rearranged form of fluorinated wurtzite ZnO(10-10), with F, recoil ejection of Zn from the surface, 0 K, 1.34 nm² cell, Zn kicked outward along the normal, 4 Zn-F and 1 Zn-O bonds to the surface, 1.34 Å below the topmost atom; r2SCAN; pre-kick mean Zn-F bond length to the surface 2.04 Å; length of the Zn-O bond anchoring it to the surface prior to recoil 1.98 Å; q(Zn) of the kicked atom (Bader partitioning, before recoil) 1.44 e; average Bader charge on the bonded F neighbours prior to recoil -0.76 e; average Bader charge on the bonded O neighbours prior to recoil -1.24 e